Calculated properties

Sr2MgBiO6 (space group Fm-3m)
functional: GGA-PBE
lowest optical-branch frequency at the BZ center (negative for an imaginary mode): -134.4 cm-1

BaLuO2I (space group Cmcm), fixed BaBiO2I cell
functional: SevenNet-0 (machine-learned potential)
lowest optical-branch frequency at the BZ center (negative for an imaginary mode): 17.80 cm-1

MgSnCSe (space group R3m)
functional: GGA-PBEsol
lowest optical-branch frequency at the BZ center (negative for an imaginary mode): 96.80 cm-1

La2GeSiO7 (space group Cm)
functional: r²SCAN
lowest optical-branch frequency at the BZ center (negative for an imaginary mode): 54.77 cm-1
mean clamped-ion dielectric constant: 3.267
isotropically averaged refractive index n(λ → ∞): 1.807

GeSiO4 (space group Cmmm), -2.4% uniaxial strain along [100]
functional: GGA-PBEsol
lowest optical-branch frequency at the BZ center (negative for an imaginary mode): 169.6 cm-1
mean clamped-ion dielectric constant: 3.912

NdCoAuSi3 (space group P-6m2)
functional: MACE-MPA-0 (machine-learned potential)
remark: not the ground state
lowest optical-branch frequency at the BZ center (negative for an imaginary mode): -83.37 cm-1

Cu2HgO4 (space group I41/amd)
functional: SevenNet-0 (machine-learned potential)
lowest optical-branch frequency at the BZ center (negative for an imaginary mode): 41.62 cm-1

YAg2B2C (space group I4/mmm)
functional: PET-OMat-S (machine-learned potential)
lowest optical-branch frequency at the BZ center (negative for an imaginary mode): 28.84 cm-1

TiTaGe2 (space group Cmmm)
functional: PET-OMat-S (machine-learned potential)
lowest optical-branch frequency at the BZ center (negative for an imaginary mode): -37.66 cm-1

copper aluminum ditelluride (CuAlTe2) (space group P3m1), biaxially strained by -2% in the (0001) plane
functional: PET-OMAD-S (machine-learned potential)
lowest optical-branch frequency at the BZ center (negative for an imaginary mode): 35.93 cm-1

ruthenium diselenide (RuSe2) (space group Pa-3)
functional: PET-OMAD-S (machine-learned potential)
lowest optical-branch frequency at the BZ center (negative for an imaginary mode): 131.4 cm-1

CoGe (space group P213), on the lattice of CoSi
functional: PET-MAD-S 1.6 (machine-learned potential)
lowest optical-branch frequency at the BZ center (negative for an imaginary mode): 177.7 cm-1

Ga3As2Sb (space group P3m1)
functional: r²SCAN
lowest optical-branch frequency at the BZ center (negative for an imaginary mode): 48.54 cm-1

In2GaAl3P6 (space group P3m1)
functional: PET-OMat-S (machine-learned potential)
lowest optical-branch frequency at the BZ center (negative for an imaginary mode): 39.76 cm-1

graphite (C) (space group P63/mmc)
functional: r²SCAN+rVV10
lowest optical-branch frequency at the BZ center (negative for an imaginary mode): 50.72 cm-1

Sr2ZrTiO6 (space group I4/m)
functional: MACE-MPA-0 (machine-learned potential)
lowest optical-branch frequency at the BZ center (negative for an imaginary mode): -49.92 cm-1